{"compound": "PdCrTe4", "space_group": "No. 10", "method": "r2SCAN+rVV10", "formation energy per atom [eV per atom]": -0.35}
{"compound": "NaCa2Fe2N3", "space_group": "Cc", "method": "DFT-PBEsol", "formation energy per atom [eV per atom]": -0.58}
{"compound": "LaNiAl", "space_group": "No. 187", "method": "DFT-r2SCAN", "formation energy per atom [eV per atom]": -0.37}
{"compound": "Zr6PdGa", "space_group": "Pm-3", "method": "DFT-r2SCAN", "formation energy per atom [eV per atom]": -0.33}